Computed values

| Formula | Symmetry | System | Theory | Result |
|---|---|---|---|---|
| Ga2SnBi2 | I4/mmm | - | vdW-DF-cx | density of electronic states g(E) within roughly 0.4 eV on either side of the Fermi level 0.494 states/eV per atom |
| NbMoIr2Co4 | #5 | 2/2 SL | SevenNet-0 (machine-learned potential) | B0 206 GPa |